Calculated properties

Formula, Symmetry, Theory, Ratio of the second-greatest to the greatest of the three principal plasma energies
Sr4Au3 intermetallic, "I-43d, No. 220", DFT (r2SCAN), 1